First-principles data

According to r²SCAN+rVV10, a surface Si atom (bonded to O and 2 C, and to F of the adsorbate; 1.4 Å below the adsorbate-free surface's top heavy atom) beside reacted SF4 (split into CH3F3S (with CH3 from the slab, with no bond to the surface) and F (on Si)) on α-cristobalite SiO2(101) with 2.4 OSiMe3 and 2.4 OH per nm² (coverage 0.61 per nm²) (remark: one of several forms of this termination; other products may be lower) has a bond length Si-O of 1.65 Å, a bond length Si-C of 1.84 Å and a bond length Si-F (to the adsorbate) of 1.61 Å.